DFT results

Calculations on the initial uptake of dicarbonyl(methylcyclopentadienyl)(nitrosyl)molybdenum after the inhibitor acetylacetone (enol) (100 Pa; a layer with a one-molecule gap in each cell wherever it stays) on clean W(110) vs. a-Si3N4 bearing 4.3 NH2/nm² and 4.3 NH/nm² (precursor pressure of 10 Pa) with transition-state theory on rev-vdW-DF2//r2SCAN+rVV10 (no better than guessing on published processes) (remark: this method missed its lab check on sticking probabilities; first steps on ideal surfaces, not a film's selectivity; one patch of a glass that a learned potential made; the slab has a lower form; this approach missed its lab check on selectivity; uptake on W(110) may be too high) yield a log10[uptake rate on W(110) / uptake rate on Si3N4] at 150 °C of 12.9, a log10[uptake rate on W(110) / uptake rate on Si3N4] at 250 °C of 11.5 and a log10[uptake rate on W(110) / uptake rate on Si3N4] at 350 °C of 10.5.